First-principles data

GaAl3BAs5 in R3m, (11-20) surface, 3.9 Å film by PBEsol => calculated direct band gap 1.659 eV
Ru-Cu-Al compound RuCuAl₄ in P4/nbm by v2-sregTM => N(E) within ~0.4 eV of E_F 0.423 states/eV per atom